Calculated properties

1. otherwise H-terminated Ge(001)-(2×1), reaction F* + H* → HF(g) (recombinative desorption) at facing atoms of two dimer rows (Ge-F and Sn-H), surface supercell of 2.56 nm²: r²SCAN+rVV10 (remark: not checked against measurements; a state with two lone dangling bonds may have a lower, spin-polarized form) reaction energy including product desorption 1.74 eV, E_rxn, adsorbed final state, no desorption 1.44 eV, desorption energy of the volatile product 0.31 eV
2. gaseous PMe2(tBu), name: (tert-butyl)dimethylphosphine: binary-encounter-Bethe (BEB) theory on Hartree-Fock orbitals with an ωB97M-V threshold (remark: not checked against measurements) total electron-impact ionization cross section Q_ion(10 eV) 0.501 Å², total electron-impact ionization cross section Q_ion(12 eV) 1.10 Å², total electron-impact ionization cross section Q_ion(15 eV) 2.72 Å², total electron-impact ionization cross section Q_ion(20 eV) 7.19 Å², total electron-impact ionization cross section Q_ion(30 eV) 13.8 Å², total electron-impact ionization cross section Q_ion(50 eV) 19.1 Å²
3. PF₂* → PF* + F* on Co/Si-terminated CoSi₂(110): rev-vdW-DF2 (remark: this method missed its lab check) transition-state energy relative to the adsorbed reactant 0.60 eV
4. Pd2Si (space group P-62m), dissolved Au, rich limits set by the pure elements or spontaneous vacancies, ignoring other compounds: r²SCAN (remark: not checked against measurements; this route is in doubt) equilibrium activation energy for diffusion by the interstitial mechanism, relative to its most stable site (Pd-rich limit) 4.33 eV, equilibrium activation energy for diffusion by the interstitial mechanism, relative to its most stable site (Si-rich limit) 4.13 eV
5. AlOs (space group #221), tungsten diffusion via vacancies, begun from W on an Os site and an Os vacancy, lowest pair configuration with W relocated to an Al site: r²SCAN (remark: not checked against measurements; may not be converged with the cell's size; the host rearranges differently round the pair and the lone vacancy) solute–vacancy binding energy (positive = attractive) 1.04 eV
6. baddeleyite-type hafnia, vacancy–nitrogen defect pair (V_O–N_O), O sites: CN = 4 to Hf, d_avg = 2.20 Å, and CN = 4 to Hf, d_avg = 2.20 Å, M = 0 μB (q = -1), 1 μB (q = -2), metastable at q = -2: DD-r²SCAN + one-dimensional multiphonon theory with HSE06 coupling (remark: the pair isn't bound at some charges; from an extrapolated curve; such values missed their lab check badly, and real capture can be far faster) direct multiphonon electron capture cross-section at room temperature, charge state -1 1.2e-16 cm²
7. bare tetragonal SrTiO3(001), TiO2-ended, ordered monolayer of the amine C6H7N (R-NH2 → RNH2*, R = phenyl), areal density 4.95 nm⁻², 3-molecule supercell: rev-vdW-DF2 (remark: not checked against measurements; not every molecule is bonded to the surface) average reaction energy per adsorbate (uncoated surface and gas as reference, negative = favourable) -1.13 eV, monolayer formation energy per unit area from the uncoated surface and the gas (negative if favourable) -5.6 eV/nm²
8. rhombohedral bismuth(III) selenide, interstitial lithium (Liᵢ): HSE06 (remark: a lower state may be missing; this method missed its lab check) highest stable defect charge state 1 e, lower limit of the stable charge states 0.00 e
9. α-cristobalite SiO₂(101) with 4.9 NH₂ per 100 Å², etch step (*O)2Si(OH)2 + H2O(g) → (*O)Si(OH)3 + *OH (H2O breaking the Si-O back bond; once the site has reacted with 1 H2O), in-plane cell area of 1.63 nm²: r²SCAN+rVV10 (remark: not checked against measurements; the surface is metastable, as it has a lower form) E_ads of the reactant (negative if bound) -0.56 eV, E(product) − E(separated reactants) 0.05 eV, energy change on forming the product from the separated reactants at the most favourable site identified -0.31 eV
10. anatase TiO2 with 4 P for Ti and 1 Ti vacancy in 12 formula units, lowest arrangement found, stress-free, space group P1, the ideal anatase cell's axes a ≤ b: PBEsol (remark: not checked against measurements; the anatase cell is partly reconstructed; includes local shifts around the defects) site-averaged Ti polar displacement δa 0.016 angstrom, mean Ti polar displacement along the b axis 0.074 angstrom, average c-axis polar displacement of titanium atoms 0.015 angstrom, ionic polarisation using formal charges 14.0 μC cm⁻²
11. Hf at the Σ5 (210)[001] symmetric tilt grain boundary in fcc Cu, substituting on the most open Cu site, one solute atom per 0.86 nm²: r²SCAN (remark: this method missed its lab check) E_seg relative to a substitutional site in bulk Cu (negative if bound) -0.86 eV
12. bare WC(0001), ending in W, ordered monolayer of the carboxylic acid C7H6O2 (R-COOH → RCOO* + ½ H2, R = phenyl), areal density 4.55 nm⁻², 2-molecule supercell: optB88-vdW on rev-vdW-DF2 geometries (remark: not checked against measurements) average reaction energy per adsorbate (uncoated surface and gas as reference, negative = favourable) -2.63 eV